Crystal  Symmetry  Case  Method  Remark  Configuration coordinate displacement ΔQ for the -3/-4 transition [amu^½ Å]  Maximum ionic displacement between the -3 and -4 charge states [Å]
monoclinic hafnia  P2_1/c, no. 14  Au replacing Hf, net spin 0 μB at charge -3 and 1 μB at charge -4  DD-r2SCAN  it has rearranged away from the named sites; one charge is never the lowest (negative U)  6.99  0.55